DFT results

HSE06 hybrid DFT gives Cu_Ga in GaN (gallium nitride) (charge 0, spin 1, about Cs symmetry, nucleus: Ga with 4 N at 1.91 to 1.95 Å, 3.22 Å from the atom with the most spin, mean of 2 alike) (remark: the isotropic part lacks core polarization) a principal value of A(⁶⁹Ga) closest to zero of -7.97 MHz, a ⁶⁹Ga A-tensor eigenvalue of intermediate magnitude of -9.82 MHz and a largest-magnitude principal value of the ⁶⁹Ga hyperfine tensor of -10.1 MHz.

HSE06 hybrid DFT gives N_O-V_O in InGaZnO₄ (IGZO) (space group P2/m) (Ga and Zn ordered in rows, charge 0, spin 1/2, on the O site with 2 Ga and 2 Zn at a mean 1.99 Å and the O site with 2 Ga and 2 Zn at a mean 2.03 Å, about C1 symmetry, nucleus: Ga with 4 O at 1.90 to 2.07 Å, with the most spin) (remark: this charge is never the stable one; the isotropic part lacks core polarization) a principal value of A(⁶⁹Ga) closest to zero of 1479 MHz, a ⁶⁹Ga A-tensor eigenvalue of intermediate magnitude of 1479 MHz and a largest-magnitude principal value of the ⁶⁹Ga hyperfine tensor of 1625 MHz.

HSE06 hybrid DFT gives Fe_Ga in monoclinic gallium oxide (charge +1, spin 2, on the Ga site with 6 O at a mean 2.00 Å, about C1 symmetry, nucleus: Ga with 4 O at 1.82 to 1.90 Å, 3.32 Å from the atom with the most spin) (remark: the ground state is unsure; the isotropic part lacks core polarization) a principal value of A(⁶⁹Ga) closest to zero of 7.64 MHz, a ⁶⁹Ga A-tensor eigenvalue of intermediate magnitude of 7.75 MHz and a largest-magnitude principal value of the ⁶⁹Ga hyperfine tensor of 10.3 MHz.

HSE06 hybrid DFT predicts that V_As in GaAs (gallium arsenide) (charge 0, spin 1/2, about Cs symmetry, nucleus: Ga with 3 As at 2.48 to 2.49 Å, with the most spin) (remark: this charge is never the stable one; the isotropic part lacks core polarization) has a principal value of A(⁶⁹Ga) closest to zero of 2025 MHz, a ⁶⁹Ga A-tensor eigenvalue of intermediate magnitude of 2026 MHz and a largest-magnitude principal value of the ⁶⁹Ga hyperfine tensor of 2234 MHz.